At the r²SCAN+rVV10 level, a bilayer of α-In2Se3-type Ga2Se3 (fourfold side down) on α-In2Se3-type Ga2Se3 (fourfold side up) in AcBbA BaAcB stacking (stacking order: bottom → top, anions: uppercase) (remark: not checked against measurements) shows a calculated band gap of 1.27 eV.
According to HSE06 on r²SCAN+rVV10 geometries, polar orthorhombic ZrO<sub>2</sub> (space group Pca2_1) with 6.25% of the cations replaced by Lu and 6.25% by Nb (fully relaxed, single Zr<sub>28</sub>Lu<sub>2</sub>Nb<sub>2</sub>O<sub>64</sub> SQS) (remark: not checked against measurements) has a calculated band gap (counting any defect levels) of 4.69 eV.
According to rev-vdW-DF2, a stack of α-In2Se3-type In2S3 (fourfold side down), α-In2Se3-type In2S3 (fourfold side down) and α-In2Se3-type In2S3 (fourfold side up) (bottom to top) in AbBcA BaAcB AcBbA stacking (stacking order: bottom → top, anions: uppercase) (remark: not checked against measurements; rough, as the gap is nearly or fully closed; a negative gap means that bands overlap) has a calculated band gap of -0.09 eV.
According to DD-PBE0 on r²SCAN+rVV10 geometries, Ca<sub>2</sub>ZrO<sub>4</sub> (Pbca) has a calculated band gap of 6.26 eV.
At the DFT (PBEsol) level, polar o-HfO<sub>2</sub> with 12.5% of the cations replaced by Ce ((111) film, +2% biaxial strain, one Hf<sub>28</sub>Ce<sub>4</sub>O<sub>64</sub> SQS) (remark: not checked against measurements) shows a calculated band gap (counting any defect levels) of 1.94 eV.
According to HSE06 hybrid DFT, polar orthorhombic HfO<sub>2</sub> (space group Pca2_1) with 3.12% of the cations replaced by Gd and 3.12% by Ta (fully relaxed, single Hf<sub>30</sub>GdTaO<sub>64</sub> SQS) (remark: not checked against measurements; 4f levels left out) has a calculated band gap (counting any defect levels) of 5.41 eV.
According to HSE06 hybrid DFT, wurtzite BeO with Mg on 41.7% of the cation sites (stress-free, one quasi-random Be28Mg20O48 cell) (remark: this method missed its lab check) has a calculated band gap (counting any defect levels) of 6.29 eV.
According to DFT-LDA, anatase TiO2 with 3 Zr for Ti in 8 formula units (one quasi-random cell, stress-free, space group P2) (remark: not checked against measurements) has a calculated band gap of 2.24 eV.
According to HSE06 on r²SCAN+rVV10 geometries, Ti-doped tetragonal HfO<sub>2</sub> (P42/nmc) with 12.5% of the cation sites substituted (fully relaxed, single Hf<sub>28</sub>Ti<sub>4</sub>O<sub>64</sub> SQS) (remark: not checked against measurements; the tetragonal cell is distorted, and is tetragonal only on average) has a calculated band gap (counting any defect levels) of 4.91 eV.
At the DD-PBE0 on r²SCAN+rVV10 geometries level, rutile TiO<sub>2</sub> with 1 Ti replaced by Al and 1 by Ta in a supercell of 8 formula units (epitaxial (001) film at a biaxial strain of -2%, most stable of the arrangements tested, Cm phase) (remark: not checked against measurements) shows a calculated band gap of 3.34 eV.
At the optB86b-vdW level, a bilayer of WSSe (S-W-Se from the bottom) in AbA BaB stacking (stacking order: bottom → top, anions: uppercase) (remark: not checked against measurements) shows a calculated band gap of 1.04 eV.
According to HSE06 on r²SCAN+rVV10 geometries, polar o-HfO<sub>2</sub> with 3.12% of the cations replaced by Te (stress-free boundary conditions, one quasirandom Hf<sub>31</sub>TeO<sub>64</sub> simulation cell, whole-cell polarization switching that swaps polar and spacer layers) has a calculated band gap (at the transition state) of 5.07 eV.
According to r²SCAN+rVV10, P21/c monoclinic Hf<sub>0.5</sub>Zr<sub>0.5</sub>O<sub>2</sub> with 6.25% Gd and 6.25% Sc cation-site substitution and 3.12% compensating O-site vacancies (fully relaxed, single Hf<sub>14</sub>Zr<sub>14</sub>Gd<sub>2</sub>Sc<sub>2</sub>O<sub>62</sub> SQS) (remark: not checked against measurements; 4f levels left out) has a calculated band gap (counting any defect levels) of 4.06 eV.
According to HSE06 on r²SCAN+rVV10 geometries, Ca-doped antipolar orthorhombic Pbca Hf<sub>0.5</sub>Zr<sub>0.5</sub>O<sub>2</sub> with 3.12% Ca on the cation sites and 1.56% charge-compensating O vacancies on the O sites (coherent with the (001) plane of the polar phase at -3% biaxial strain, in its own most stable orientation, one SQS supercell (Zr<sub>16</sub>Hf<sub>15</sub>CaO<sub>63</sub>)) (remark: not checked against measurements) has a calculated band gap (counting any defect levels) of 5.47 eV.
According to HSE06 on r²SCAN+rVV10 geometries, rs-GaN with 25 cation% Lu (fully relaxed, single Ga<sub>36</sub>Lu<sub>12</sub>N<sub>48</sub> SQS) (remark: this method missed its lab check) has a calculated band gap (counting any defect levels) of 2.49 eV.
At the HSE06 on r²SCAN+rVV10 geometries level, a rutile TiO<sub>2</sub> supercell (8 formula units) with 1 Bi substituting for Ti and 1 F for O (lowest-energy arrangement identified, zero stress, space group Cm (No. 8)) (remark: not checked against measurements) shows a calculated band gap of 2.92 eV.